First-principles data

fluorinated bixbyite Y$_{2}$O$_{3}$(111) at a bridging F coverage of 3.1 nm⁻², surface Y atom (bonded to 5 O; 1.1 Å below the surface's top heavy atom; one of 3 alike) / HSE06 ΔSCF on r2SCAN+rVV10 geometries (remark: its lab check passed, but had no case like this; its calibration, in a metal, may not carry over; less sure for a transition metal in a compound) / Y 3d5/2 core ionization energy (vacuum-level reference, calibrated using one measured peak): 161.09 eV